Computed values

compound	case	theory	remark	ΔE_B(O 1s) with respect to the pristine-film O average [eV]
InGaZnO₄ in the amorphous phase	O atom (neighbours Ga at 1.82 Å (which has 4 O), Zn at 1.91 Å (4 O), In at 2.27 Å (6 O); 1.47 Å from the defect) at an O vacancy (charge +2; the missing O was bonded to 1 In and 2 Ga; nearest metals Ga at 1.9 Å, Ga at 2.2 Å, In at 2.3 Å, Zn at 2.8 Å and Zn at 2.9 Å)	r2SCAN ΔSCF	not checked against measurements; a learned potential made the glass; without the cell's charged background, about 0.2 eV higher per unit of positive charge	0.39